Within r2SCAN+D3(BJ), tetragonal Cs2PbCl3I (space group #107) (remark: doubtful: it includes the strain energy of another functional's geometry) is found to have a formation energy from the elements of -1.87 eV per atom.
tetragonal Y2IrAgC (space group #123) was studied in vdW-DF-cx, where its electronic density of states near the Fermi level (within about 0.4 eV) equals 0.370 states/eV per atom.